* Ta2MoGe2Si4 [C2], under 6 GPa pressure: LAK reflectance at 589 nm 51.12 %, refractive index at 589 nm 4.971, extinction coefficient at 589 nm 2.243, refractive index at 193 nm 2.274, extinction coefficient at 193 nm 3.345
* Ga2Al4As3Bi3 [P3m1], lattice parameters set to Ga2Al4As3Sb3 values: PBEsol reflectance at 589 nm 41.69 %, refractive index at 589 nm 4.311, extinction coefficient at 589 nm 1.168, refractive index at 193 nm 0.890, extinction coefficient at 193 nm 2.344
* CuAlSnSe4 [Imma]: r²SCAN reflectance at 589 nm 29.02 %, refractive index at 589 nm 3.233, extinction coefficient at 589 nm 0.548, refractive index at 193 nm 1.971, extinction coefficient at 193 nm 2.341
* Mg2FeH6 [Fm-3m]: HSE06 reflectance at 589 nm 13.24 %, refractive index at 589 nm 2.144, extinction coefficient at 589 nm 0.000, refractive index at 193 nm 3.020, extinction coefficient at 193 nm 0.968
* CuAl2-type Cr2B: r²SCAN reflectance at 589 nm 60.32 %, refractive index at 589 nm 3.586, refractive index at 193 nm 1.328, extinction coefficient at 193 nm 2.507
* MgLa2CrO6 [R-3]: PBEsol reflectance at 589 nm 18.83 %, refractive index at 589 nm 2.522, extinction coefficient at 589 nm 0.156, refractive index at 193 nm 2.094, extinction coefficient at 193 nm 1.222
* Pd3Au3In2 [Pmmm], -1.5% [001] uniaxial strain, lateral dimensions fixed: PBEsol reflectance at 589 nm 61.73 %, refractive index at 589 nm 2.375, extinction coefficient at 589 nm 3.665, refractive index at 193 nm 1.556, extinction coefficient at 193 nm 1.779
* CaZrPb2O6 [F-43m]: HSE06+BSE reflectance at 589 nm 16.90 %, refractive index at 589 nm 2.396
* Mg4CoPd2Ag [R-3m]: PBEsol (remark: not the ground state) reflectance at 589 nm 70.50 %, refractive index at 589 nm 1.609, extinction coefficient at 589 nm 3.874, refractive index at 193 nm 1.024, extinction coefficient at 193 nm 1.345
* 1T-PdSe2, uniaxially strained by +2% along [1-100]: r²SCAN reflectance at 589 nm 65.72 %, refractive index at 589 nm 3.130, extinction coefficient at 589 nm 4.412, refractive index at 193 nm 1.469, extinction coefficient at 193 nm 0.673
* Sc4FePt [P4/mmm]: r²SCAN reflectance at 589 nm 51.26 %, refractive index at 589 nm 2.261, extinction coefficient at 589 nm 2.815, refractive index at 193 nm 1.242, extinction coefficient at 193 nm 2.016
* ZrHf2Al4 [I4/mmm], lattice parameters set to ZrTa2Al4 values: r²SCAN reflectance at 589 nm 51.86 %, refractive index at 589 nm 3.363, extinction coefficient at 589 nm 2.984, refractive index at 193 nm 1.873, extinction coefficient at 193 nm 2.436
* Sc3InO6 [R3]: G0W0+BSE reflectance at 589 nm 13.55 %, refractive index at 589 nm 2.165
* Fe3CoN4 [P-43m]: PBEsol reflectance at 589 nm 67.22 %, refractive index at 193 nm 1.142
* YNiIn5 [P4/mmm]: PBEsol reflectance at 589 nm 65.50 %, refractive index at 589 nm 3.260, extinction coefficient at 589 nm 4.433, refractive index at 193 nm 0.643, extinction coefficient at 193 nm 2.202
* 1T-TiSe2 [P-3m1], +1.5% [1-100] uniaxial strain, lateral dimensions fixed: rev-vdW-DF2 reflectance at 589 nm 29.79 %, refractive index at 589 nm 2.354, extinction coefficient at 589 nm 1.470, refractive index at 193 nm 0.889, extinction coefficient at 193 nm 1.332; vs expt.: unstrained TiSe2 (P-3m1): refractive index 5.92
* BaNiCl6 [R-3m], under 4 GPa pressure: BEEF-vdW reflectance at 589 nm 25.67 %, refractive index at 589 nm 1.452, extinction coefficient at 589 nm 1.342, refractive index at 193 nm 2.140, extinction coefficient at 193 nm 0.201
* Ba2CdSeO6 [Fm-3m]: sX-LDA reflectance at 589 nm 14.44 %, refractive index at 589 nm 2.226, extinction coefficient at 589 nm 0.026, refractive index at 193 nm 2.260, extinction coefficient at 193 nm 0.256
* Cu3Sn [P6_3/mmc], +2.4% (11-20) biaxial strain, out-of-plane dimension fixed: PBEsol reflectance at 589 nm 69.46 %, refractive index at 589 nm 2.399, extinction coefficient at 589 nm 4.458, refractive index at 193 nm 1.012, extinction coefficient at 193 nm 2.111
* VMo2Si2C5 [P3m1]: PBEsol reflectance at 589 nm 35.86 %, refractive index at 589 nm 2.579, extinction coefficient at 589 nm 1.809, refractive index at 193 nm 1.828, extinction coefficient at 193 nm 1.763
* Mg5Lu [P4/mmm]: PBEsol reflectance at 589 nm 79.31 %, refractive index at 589 nm 1.753, extinction coefficient at 589 nm 5.128, refractive index at 193 nm 0.334, extinction coefficient at 193 nm 1.408, lowest optical phonon at the zone centre (negative if imaginary) 86.00 cm⁻¹
* Hf4InC2Sb [P-6m2]: r2SCAN+rVV10 reflectance at 589 nm 50.55 %, refractive index at 589 nm 2.558, extinction coefficient at 589 nm 2.834, refractive index at 193 nm 1.818, extinction coefficient at 193 nm 2.189
* SnBiTe3 [P21/m]: r²SCAN reflectance at 589 nm 50.33 %, refractive index at 589 nm 4.977, extinction coefficient at 589 nm 2.087, refractive index at 193 nm 0.871, extinction coefficient at 193 nm 1.841
* Hf6PtAl2 [P-62m], uniaxially strained by +1.6% along [1-100]: r²SCAN reflectance at 589 nm 49.67 %, refractive index at 589 nm 3.812, extinction coefficient at 589 nm 2.672, refractive index at 193 nm 1.622, extinction coefficient at 193 nm 1.944